DFT results

The recoil ejection of SiF2 from the surface of Si(100)-(2×1):H surface (initially one H per dimer atom) with HF added at a coverage of 1.7 nm⁻² (COM kick to SiF2 along the outward normal, E_recoil = 5.86 eV, 2 Si-Si bonds to slab, group's Si at depth 1.38 Å from topmost atom, A_cell = 1.18 nm², T = 0 K, one run) was studied in r²SCAN molecular dynamics, where its force pulling the SiF2 back (at 13.3 fs) equals 2.89 eV/Å, its force pulling the SiF2 back (at 26.8 fs) equals 3.44 eV/Å, its force pulling the SiF2 back (at 46.3 fs) equals 3.23 eV/Å, its force pulling the SiF2 back (at 77.8 fs) equals 1.44 eV/Å, its force pulling the SiF2 back (at 136.3 fs) equals -0.07 eV/Å and its force pulling the SiF2 back (at 200.8 fs) equals 0.05 eV/Å.